First-principles data

(2 0 -1) La2GaGe2 surface in C2/m, #12 | DFT (r2SCAN) | electron work function 3.25 eV
(0 1 0) ScTi2N3 surface in Immm, #71 | DFT (r2SCAN) | electron work function 2.46 eV
(11-20) Cr2BeSi3 surface in P3_112, #151 | DFT (r2SCAN) | electron work function 4.47 eV
HfRhBi in Pnma, (001) surface | r²SCAN+rVV10 | electron work function 3.98 eV
(1 1 0) Y6Al2BC surface in Fm-3m, #225 | DFT (r2SCAN) | electron work function 2.60 eV
(1 0 3) BaNi2Ge2 surface in I4/mmm, #139, spin-paired calculation | DFT (r2SCAN) | electron work function 3.22 eV
(1 1 2) CaAlSi surface in Pnma, #62 | DFT (r2SCAN) | electron work function 3.63 eV
(1 1 0) HfTiNb3Tc surface in P4mm, #99 | DFT (PBEsol) | electron work function 4.50 eV
(2 1 0) NiPt3Si4 surface in P2_1/m, #11, spin-paired calculation | DFT (r2SCAN) | electron work function 5.21 eV
Mg2Ga4Sn in I4/mmm, (101) surface | DFT (r2SCAN) | electron work function 4.33 eV
(0 2 1) BiGaO4 surface in Cmmm, #65 | DFT (r2SCAN) | electron work function 6.41 eV
(1 0 3) CdAl3Sb4 surface in I-42m, #121 | DFT (r2SCAN) | electron work function 5.07 eV
(1 3 0) Li4ZnGa2 surface in Cmcm, #63 | DFT (r2SCAN) | electron work function 2.87 eV
(10-12) ScRh2In surface in P6_3/mmc, #194 | DFT (r2SCAN) | electron work function 4.17 eV
(1 0 4) MoTc2Si surface in P4/mmm, #123 | DFT (PBEsol) | electron work function 4.77 eV
(1 0 0) TiWO4 surface in P2_1/m, #11 | DFT (r2SCAN) | electron work function 6.07 eV
(1 1 0) Y4AsSe3 surface in P4/mmm, #123 | DFT (r2SCAN) | electron work function 2.68 eV
(0001) NbS2 surface in R-3m, #166 | r²SCAN+rVV10 | electron work function 5.49 eV
TiTa2Re2 in I4/mmm, (110) surface | DFT (PBEsol) | electron work function 4.72 eV
WTe5 in Cmcm, (001) surface | r²SCAN+rVV10 | electron work function 4.53 eV
(1 0 -1) Ti4N3 surface in P2/c, #13 | DFT (r2SCAN) | electron work function 3.11 eV
SrCu4Zn2 in P21/c, (11-1) surface | DFT (r2SCAN) | electron work function 2.77 eV
(1 1 1) Mg4Ag3AuSb4 surface in I-4c2, #120 | r²SCAN+rVV10 | electron work function 4.55 eV
(1 0 2) Mo2TcSi surface in P4_2/mmc, #131 | DFT (r2SCAN) | electron work function 4.48 eV